Calculated properties

Crystal; System; Theory; Intrinsic atomic orbital charge on Zr [e]; Intrinsic atomic orbital charge on the acetate ligand [e]; Mean intrinsic atomic orbital charge per water ligand [e]; Intrinsic atomic orbital charge on the hydroxide ligand [e]; Intrinsic atomic orbital charge on the most positive H [e]
[Zr(C2H3O2)(OH)(H2O)5]2+ cation in aqueous media; "dodecahedral, singlet, ligand bound by 2 carboxyl O; ligand, in any protonation state: acetate"; ωB97M-V/SMD//B3LYP-D4 with no outer waters; 1.80; -0.51; 0.22; -0.38; 0.448